Computed values

Task: estimate the PBEsol result for HfZrN₂ [P4/mmm] (+1.6% isotropic strain within the (001) plane).
Answer: out-of-plane strain ε⊥ for the (001) orientation -0.672 %

Task: estimate the PBE result for TiCo₂Al₂ [I4/mmm] (-1% isotropic strain within the (001) plane).
Answer: out-of-plane strain ε⊥ for the (001) orientation 1.512 %

Q: What does PBE give for Ba₂TiSnO₆ [P4/mmm] (-1% isotropic strain within the (001) plane)?
A: The out-of-plane strain ε⊥ for the (001) orientation is 0.703 %.

Task: estimate the PBEsol result for AgInFe₂Te₄ [I4̄2m] (+0.75% isotropic strain within the (001) plane).
Answer: out-of-plane strain ε⊥ for the (001) orientation -1.094 %

Task: estimate the PBEsol result for Pb2ZrTiO6 [I4/m] (-0.8% biaxial strain in the (001) plane).
Answer: out-of-plane strain ε⊥ for the (001) orientation 0.640 %

Q: What does PBEsol give for MnCoNi6 [P4/mmm] (+0.8% biaxial strain in the (001) plane)?
A: The out-of-plane strain ε⊥ for the (001) orientation is -0.912 %.

Q: What does PBEsol give for MgTe₃ [P4̄2₁m] (-2% isotropic strain within the (001) plane)?
A: The out-of-plane strain ε⊥ for the (001) orientation is 2.108 %.

Task: estimate the PBEsol result for anatase TiO₂ [I4₁/amd] (+1.5% isotropic strain within the (001) plane).
Answer: out-of-plane strain ε⊥ for the (001) orientation -2.134 %

Q: What does PBE give for MnFe₆Co [P4/mmm] (-0.5% isotropic strain within the (001) plane)?
A: The out-of-plane strain ε⊥ for the (001) orientation is 0.569 %.

Task: estimate the LDA result for Co₆ZnGeC₂ [P4/mmm] (+1.6% isotropic strain within the (001) plane).
Answer: out-of-plane strain ε⊥ for the (001) orientation -1.003 %

Q: What does PBE+D3(BJ) give for AgO₄I [I4̄2m] (-0.5% isotropic strain within the (001) plane)?
A: The out-of-plane strain ε⊥ for the (001) orientation is 0.637 %.

Task: estimate the PBEsol result for tetragonal ZrO₂ (-0.5% isotropic strain within the (001) plane).
Answer: out-of-plane strain ε⊥ for the (001) orientation 0.222 %

Q: What does PBEsol give for Cu₄TiS₄ [I4̄2m] (-3% isotropic strain within the (001) plane)?
A: The out-of-plane strain ε⊥ for the (001) orientation is 3.367 %.

Q: What does PBEsol give for LiAlO₂ [P4₁2₁2] (+1% isotropic strain within the (001) plane)?
A: The out-of-plane strain ε⊥ for the (001) orientation is -0.799 %.

Q: What does PBEsol give for BaSrTi₂O₆ [P4mm] (-1.5% isotropic strain within the (001) plane)?
A: The out-of-plane strain ε⊥ for the (001) orientation is 1.905 %.

Q: What does r2SCAN give for TaNbCN [P4/mmm] (-1.2% biaxial strain in the (001) plane)?
A: The out-of-plane strain ε⊥ for the (001) orientation is 0.517 %.

Task: estimate the LDA result for BaCdPF [P4/nmm] (+4.5% isotropic strain within the (001) plane).
Answer: out-of-plane strain ε⊥ for the (001) orientation -5.470 %

Task: estimate the LDA result for ZrTiO₄ [I4̄m2] (+1% isotropic strain within the (001) plane).
Answer: out-of-plane strain ε⊥ for the (001) orientation -1.333 %

Q: What does r2SCAN give for Ba₂YCu₃O₈ [P4/mmm] (+1% isotropic strain within the (001) plane)?
A: The out-of-plane strain ε⊥ for the (001) orientation is -0.697 %.

Task: estimate the PBEsol result for Ge₂SiN₄ [I4̄2d] (+1% isotropic strain within the (001) plane).
Answer: out-of-plane strain ε⊥ for the (001) orientation -1.093 %

Task: estimate the PBE result for tetragonal ZrOS (+1% isotropic strain within the (001) plane).
Answer: out-of-plane strain ε⊥ for the (001) orientation -0.760 %

Q: What does r2SCAN give for Th3Ge2 [P4/mbm] (-1.5% biaxial strain in the (001) plane)?
A: The out-of-plane strain ε⊥ for the (001) orientation is 1.397 %.

Task: estimate the PBEsol result for MoTiTe₄ [P4/mmm] (-1.5% isotropic strain within the (001) plane).
Answer: out-of-plane strain ε⊥ for the (001) orientation 1.615 %

Task: estimate the PBE result for NaMgAs [P4/nmm] (+2.4% isotropic strain within the (001) plane).
Answer: out-of-plane strain ε⊥ for the (001) orientation -1.519 %

Q: What does LDA give for Ga5P2As3 [I-4m2] (-0.8% biaxial strain in the (001) plane)?
A: The out-of-plane strain ε⊥ for the (001) orientation is 0.727 %.

Q: What does rev-vdW-DF2 give for CdGeS₂ [I4/mcm] (+2.4% isotropic strain within the (001) plane)?
A: The out-of-plane strain ε⊥ for the (001) orientation is -0.216 %.

Task: estimate the LDA result for HfZrO4 [P-4m2] (+1.6% biaxial strain in the (001) plane).
Answer: out-of-plane strain ε⊥ for the (001) orientation -0.647 %

Task: estimate the PBE result for tetragonal PbTiO₃ (-1% isotropic strain within the (001) plane).
Answer: out-of-plane strain ε⊥ for the (001) orientation 1.973 %

Q: What does PBE give for zhangpeishanite (BaFCl) (+2.4% isotropic strain within the (001) plane)?
A: The out-of-plane strain ε⊥ for the (001) orientation is -2.643 %.

Task: estimate the r2SCAN result for MnPt₅Ni₆ [P4/mmm] (+2% isotropic strain within the (001) plane).
Answer: out-of-plane strain ε⊥ for the (001) orientation -3.150 %

Task: estimate the PBE result for Zn₂STe [P4̄m2] (-2% isotropic strain within the (001) plane).
Answer: out-of-plane strain ε⊥ for the (001) orientation 2.185 %

Task: estimate the PBE result for Ba₂InNbO₆ [P4/mmm] (-0.5% isotropic strain within the (001) plane).
Answer: out-of-plane strain ε⊥ for the (001) orientation 0.385 %